Calculated properties

Within LAK on r2SCAN geometries, a Ga atom (bonded to 5 O; 3.81 Å from the defect) at interstitial H (charge -1; as H on metal; nearest metals Ga at 1.5 Å, Ga at 2.7 Å, Ga at 2.8 Å, Ga at 2.9 Å and Ga at 3.1 Å) in amorphous In-Ga mixed oxide with a molar In-to-Ga ratio of 1:5 (remark: such values missed their lab check; a learned potential made the glass; usually not the lowest form at this charge; the sign means little, as η is near 1) is found to have a C_Q (e²qQ/h) of ⁷¹Ga of -10.9 MHz.